monoclinic ZrO₂, Fe on the Zr site (Fe(Zr)), total spin moment of 4 μB in the 0 charge state and 5 μB in the -1 charge state
functional: HSE
remark: the spin is unsure; such values missed their lab check
ħΩ (charge 0, 0/-1 configuration coordinate): 34 meV
reorganization energy in charge state -1, from the optimized geometry of charge state 0: 1.25 eV
Huang–Rhys S of the final charge state -1 after a vertical transition at the geometry of charge state 0: 31
ħΩ (charge -1, 0/-1 configuration coordinate): 35 meV
PL FWHM (0 K, electron capture, initial charge 0): 0.61 eV